First-principles data

| Compound | Space group | Method | Remark | Formation energy from the elements [eV/atom] | expt. |
|---|---|---|---|---|---|
| HfTaNbN<sub>3</sub> | Imm2 | PBE | doubtful: it includes the strain energy of another functional's geometry | -1.20 | - |
| beta-LiAl | - | PBEsol+D3(BJ) | - | -0.18 | formation enthalpy = -48.1 kJ/mol, or -0.249 eV/atom (298 K) |
| TaMoS<sub>4</sub> | P-6m2 | LDA | - | -1.25 | - |
| HfMoN<sub>2</sub> | P-6m2 | RPBE | - | -0.66 | - |
| rhombohedral NaNbO<sub>3</sub> | R3c | MACE-MPA-0+D3(BJ) (machine-learned potential) | - | -2.62 | NaNbO3 (orthorhombic, Pbcm): formation enthalpy = -1287 kJ/mol (298 K) |
| K<sub>2</sub>Y<sub>2</sub>S<sub>3</sub>O | Pm | MS2 | - | -2.22 | - |
| NiAgSe<sub>2</sub>S<sub>2</sub> | P2/m | PET-OMat-S (machine-learned potential) | - | -0.12 | - |
| Hf<sub>2</sub>Mo<sub>2</sub>S<sub>3</sub>Te<sub>5</sub> | Pm | PBE+D3(BJ) | - | -0.67 | - |